According to MACE-MPA-0 (machine-learned potential), Pd12CuSn3 (P4/mmm) (remark: without LO-TO splitting) has a highest zone-center phonon frequency of 197 cm-1.
At the DFT (PBEsol) level, Ni6PdCo (P4/mmm) shows a formation energy of 0.0 eV/atom.